Calculated properties

r²SCAN on r²SCAN+rVV10 geometries run on clean m-HfO2(001), surface Hf atom (bonded to 4 O, and to C and F of the adsorbate; 0.8 Å below the adsorbate-free surface's top heavy atom) beside intact adsorbed hexafluorobutadiene, coverage 0.95 per nm² (remark: the surface is metastable, as it has a lower form; at best metastable, as a reacted form is lower; a bond of the surface opens) finished: ground-state Bader charge of Hf = 2.52 e, QTAIM charge of Hf in the presence of the core hole, including the hole's charge = 2.63 e